Calculated properties

compound & symmetry & functional & mean electron mass [electron masses] \\
\hline
KGdHgS3 & Cmcm & r²SCAN+rVV10 & 0.37 \\
LaCrO4 & P21/c & r²SCAN+U & 4.90 \\
cubic GaMo$_{4}$S$_{8}$ & - & r2SCAN meta-GGA & 9.80 \\
Rb$_{2}$Nd$_{2}$HfS$_{6}$ & C2/m & r²SCAN+rVV10 & 0.75 \\